crystal & space group & case & measured & method & remark & result \\
\hline
AlHgZnBaGe & C2, no. 5 & - & - & GGA-PBEsol & - & density of electronic states g(E) within roughly 0.4 eV on either side of the Fermi level 0.324 states/eV per atom; mixing enthalpy with respect to Imm2 BaZn$_2$AlGe and Imm2 BaHg$_2$AlGe -24.45 meV per atom \\
Pt$_7$Sc & Fm-3m, no. 225 & neutral O interstitial, supercell size: 32 atoms, chemical potential limit: Pt-rich & - & r²SCAN & - & E$_{form}$ 0.8 eV \\
Pd$_2$Pt$_9$V & P4/mmm, no. 123 & Fe-on-vanadium substitution, 1/4 substitution & - & GGA-PBEsol & - & density of electronic states g(E) within roughly 0.4 eV on either side of the Fermi level 1.279 states/eV per atom; spin polarisation of the electronic states near the Fermi level -2.42 %; maximum local spin moment 3.252 μB \\
Pd$_3$SrSi & C2/m, no. 12 & Ag-on-Pd substitution (12-fold site), 1/18 substitution & - & HSE06 & - & density of electronic states g(E) within roughly 0.4 eV on either side of the Fermi level 0.316 states/eV per atom \\
tetragonal perovskite HfSrO$_3$ & - & In-on-Hf substitution, 1/6 substitution & - & r²SCAN+rVV10 & - & net spin magnetisation per cell 1 μB; maximum local spin moment 0.198 μB \\
SnTi$_2$TaSe$_8$ & P3m1, no. 156 & Bi-on-Ti substitution (site 2 of 2), doped with 25% bismuth & - & OFR2 & - & density of electronic states g(E) within roughly 0.4 eV on either side of the Fermi level 0.386 states/eV per atom \\
ZnCuPd$_3$ & Cmcm, no. 63 & - & - & HSE12s & - & calculated band-gap energy 0.0 eV \\
CsAgBr2 & P4/nmm & (100) surface, 10.4 Å film & - & LDA & - & electron affinity 3.7 eV \\
Ir$_{11}$TaNb$_4$ & Ama2, no. 40 & well-separated dopants & - & r²SCAN+SOC & - & density of electronic states g(E) within roughly 0.4 eV on either side of the Fermi level 0.478 states/eV per atom \\
C$_6$NH$_6$Br$_3$ & P2$_1$/m, no. 11 & neutral C vacancy (site 6 of 6), simulation box of 32 atoms & - & LDA & - & calculated largest gap near E$_F$ 2.270 eV; calculated gap between the highest occupied and lowest unoccupied levels 0.261 eV \\
(110) Ru$_5$NbSi$_4$ surface & P4/mmm, no. 123 & slab thickness = 4.1 Å & - & GGA-PBEsol & - & density of electronic states g(E) within roughly 0.2 eV on either side of the Fermi level 0.818 states/eV per atom \\
(010) Pd$_5$Pt$_2$Fe$_2$ surface & C2/m, no. 12 & slab thickness = 7.6 Å & - & r²SCAN & - & surface energy per unit area 1.9 J/m² \\
Ba4Au3Zn & Pmm2 & Ga substituting for Zn, 1 in 4 & - & r²SCAN & - & substitutional energy -0.4 eV \\
NpB$_{12}$ & Fm-3m, no. 225 & - & - & r²SCAN & - & cell volume per atom 8 Å3/atom \\
ZnTi$_2$Sb$_3$ & P-4m2, no. 115 & neutral Sb vacancy (5-fold site), pure-element reservoirs, 24-atom supercell & - & GGA-PBEsol & - & E$_{form}$ 2.8 eV \\
Au$_2$Zr & I4/mmm, no. 139 & - & - & GGA-PBEsol & - & calculated band-gap energy 0.0 eV \\
CuCo$_3$ & P4/mmm, no. 123 & - & - & PBEsol+DMFT & - & largest local d moment surviving at long times in the paramagnet 0.809 μB; highest instantaneous on-site magnetic moment of the d electrons 1.609 μB \\
TaMo$_2$VS$_8$ & Pmm2, no. 25 & neutral Mo vacancy (site 1 of 2), simulation box of 24 atoms & - & rVV10 & - & density of electronic states g(E) within roughly 0.4 eV on either side of the Fermi level 0.539 states/eV per atom; spin polarisation of the electronic states near the Fermi level 4.64 %; net spin magnetisation per cell 0.842 μB; maximum local spin moment 0.371 μB \\
(110) HfFr$_4$Te$_4$ surface & I-42m, no. 121 & slab thickness = 5.5 Å & - & HSE06 & - & ionisation energy 4.1 eV \\
(11-20) Si$_5$C$_3$ surface & P3m1, no. 156 & slab thickness = 4.8 Å & - & HSE06 & doubtful & electron affinity 4.5 eV \\
NiAs-type MgTe & P6$_3$/mmc, no. 194 & Si-on-Mg substitution, doped with 6.25% silicon & undoped MgTe (phase not stated): band gap 3.49 eV & HISS & - & calculated largest gap near E$_F$ 1.603 eV; calculated gap between the highest occupied and lowest unoccupied levels 1.603 eV \\
InLiRb$_2$F$_6$ & Fm-3m, no. 225 & Sr-on-Rb substitution, 1/8 substitution & - & HSE06 & doubtful: the moment doesn't fit the electron count, so bands are partly filled on this k-mesh & calculated largest gap near E$_F$ 7.144 eV; calculated gap between the highest occupied and lowest unoccupied levels 0.000 eV; net spin magnetisation per cell 0.750 μB; maximum local spin moment 0.036 μB \\
(101) Mn$_2$GeSe$_4$ surface & I-42m, no. 121 & slab thickness = 5.1 Å & - & LDA & not the ground state & electron affinity 5.0 eV \\
GeTe & R-3m, no. 166 & freestanding sheet, 3-layer stack & GeTe (R3m): electron affinity 4.2 eV (2e+20 carriers per cm³, from Al-Al2O3-GeTe junction, tunnelling) & r²SCAN+rVV10 & - & electron affinity 4.0 eV \\
(0001) Mo$_6$V surface & R-3m, no. 166 & slab thickness = 18.8 Å & - & SCAN+rVV10 & - & density of electronic states g(E) within roughly 0.2 eV on either side of the Fermi level 0.558 states/eV per atom \\
HfTiTa2Cr2 & C2/m & - & - & HSE06 & - & cell volume per atom 16 Å3/atom \\
ScHf2Co4Si4 & C2/m & - & - & HSE06 & - & density of electronic states g(E) within roughly 0.4 eV on either side of the Fermi level 0.405 states/eV per atom \\
Ni$_8$HfMg$_3$ & Cm, no. 8 & neutral Ni vacancy (site 2 of 4), simulation box of 36 atoms & - & BEEF-vdW & - & density of electronic states g(E) within roughly 0.4 eV on either side of the Fermi level 0.886 states/eV per atom \\
PbZnCa & - & slab cut parallel to the (10-10) plane, roughly 12 Å in thickness, outermost Zn sites occupied by Hg & - & HSE06 & - & WF 4.3 eV \\
ReK$_3$H$_6$ & Fm-3m, no. 225 & Rb-on-K substitution (6-fold site), 1/12 substitution & - & LAK & doubtful: it includes the strain energy of another functional's geometry & substitutional energy 0.2 eV \\
Ni$_2$TiHf & P2$_1$/m, no. 11 & - & - & HSE06 & - & calculated band-gap energy 0.0 eV \\
Sc2AgSi2 & P4/mbm & - & - & AM05+U & - & density of electronic states g(E) within roughly 0.4 eV on either side of the Fermi level 0.493 states/eV per atom \\